First-principles data

## ordered PbGe<sub>0.2</sub>Sn<sub>0.8</sub> in I-4m2, under an applied pressure of 4 GPa
PBEsol results
remark: without LO-TO splitting
highest optical phonon frequency at Γ: 195 cm⁻¹

## Mg<sub>2</sub>VI<sub>6</sub> in P-31m
r²SCAN+D3(BJ) results
average volume per atom: 33.6 A^3/atom

## NaLiTe in P4/nmm
LDA results
Debye temperature from elastic wave velocities: 241.0 K

## Yb2ScInO in P4/mmm
optB88-vdW results
average volume per atom: 19.9 A^3/atom

## Ba<sub>4</sub>PBiO in I4mm, +2.25% [100]/[001] shear strain
HSEsol results
computed smallest direct gap: 1.028 eV
E<sub>strain</sub>: 0.914 meV/atom
shear component of the stress tensor: 0.384 GPa

## KSrHgAs in F-43m
PBEsol results
incompressibility: 32 GPa

## RbK₂P (rubidium potassium phosphide) in Fm3̄m
HSE06 results
computed band gap: 1.63 eV

## Zr<sub>2</sub>Fe<sub>2</sub>Al in Immm, uniaxially strained by -1.5% along [100]
HSE06 results
computed band gap: 0.00 eV

## COS in R3m
r²SCAN+rVV10 results
average volume per atom: 19.7 A^3/atom

## CuZn<sub>2</sub>AlTe<sub>4</sub> in I-42m
r²SCAN+D4 results
computed band gap: 1.71 eV

## Zr3Nb3N4 in R32
optB88-vdW results
electronic DOS in a window of about ±0.2 eV centered on the Fermi energy: 0.526 states/eV per atom

## CsRbCd<sub>2</sub>P<sub>2</sub> in P4mm, biaxial ε<sub>∥</sub> = -1.6%, (001) plane
PBEsol0+SOC results
computed smallest direct gap: 1.891 eV
E<sub>strain</sub>: 3.165 meV/atom
mean in-plane normal stress in the tension-positive convention: -1.183 GPa

## FrRb<sub>2</sub>TaO<sub>4</sub> in I-42m
PET-MAD-S 1.6 (machine-learned potential) results
average volume per atom: 24.0 A^3/atom

## MgCuPtAl in F-43m
PET-OMat-S (machine-learned potential) results
formation energy: -0.61 eV atom⁻¹

## TiWSi2O8 in Imm2
rVV10 results
electronic DOS in a window of about ±0.4 eV centered on the Fermi energy: 0.320 states/eV per atom
spin polarization P close to the Fermi level: 27.96 %
max. atomic spin moment m<sub>s</sub>: 0.477 μB

## Ir<sub>2</sub>AuZn<sub>4</sub> in Cmmm
SevenNet-l3i5 (machine-learned potential) results
incompressibility: 155 GPa

## SrCa2SSe2 in Immm, -3.6% biaxial strain in the (001) plane, other dimensions held
r²SCAN+D3(BJ) results
ε<sub>∞</sub> (isotropic average): 4.984
mean long-wavelength refractive index: 2.232

## HfSn2PtS8 in C2/m, +3% biaxial strain in the (100) plane
PBEsol results
frequency of the lowest Γ-point optical mode (negative values denote imaginary frequencies): -57.80 cm⁻¹

## W<sub>2</sub>V<sub>4</sub>C<sub>5</sub>Si in P3m1
PBEsol results
average volume per atom: 10.2 A^3/atom

## Cd<sub>2</sub>Al<sub>2</sub>S<sub>2</sub>Se<sub>3</sub> in P-3m1, in the unit cell of Mg<sub>2</sub>Al<sub>2</sub>S<sub>2</sub>Se<sub>3</sub>
LDA results
remark: without LO-TO splitting
highest optical phonon frequency at Γ: 573 cm⁻¹

## ordered Hg<sub>0.4</sub>Zn<sub>0.6</sub>S in R3m, uniaxially strained by +2% along [11-20]
Stillinger-Weber (force field) results
remark: without LO-TO splitting
highest optical phonon frequency at Γ: 452 cm⁻¹

## W3MoSe8 in P-6m2, +1.2% biaxial strain in the (0001) plane
r²SCAN+rVV10 results
remark: without LO-TO splitting
highest optical phonon frequency at Γ: 351 cm⁻¹

## MgTi<sub>5</sub> in P-6m2, under an applied pressure of 10 GPa
PBEsol results
average volume per atom: 16.0 A^3/atom

## BaCaAg<sub>2</sub>P<sub>2</sub> in P-3m1
HLE17 results
remark: doubtful
conduction-band effective mass: 0.46 m_e